Mn4Pm3CaO12 [Pm] was studied in DFT-HSE06 (remark: 4f levels left out), where its theoretical bandgap Eg for a single spin orientation equals 4.98 eV.
Within DFT-r2SCAN, PtZn2Al [Pmmn] is found to have a Re εr at 633 nm wavelength of -1.6 and an imaginary permittivity ε″ at 633 nm of 17.
K2Ni3Te4 [Fmmm] was studied in r2SCAN+rVV10, where its formation energy relative to the convex hull equals 51 meV/atom, its atomisation energy per atom equals 3.45 eV/atom, its theoretical density equals 5.24 g cm⁻³ and its formation energy per atom including spin-orbit coupling equals -0.491 eV/atom.
Sn2Nb5Ge [I4/mcm] was studied in DFT-r2SCAN, where its imaginary part of the interband dielectric function at 3 eV equals 15 and its imaginary part of the interband dielectric function at 5 eV equals 9.4.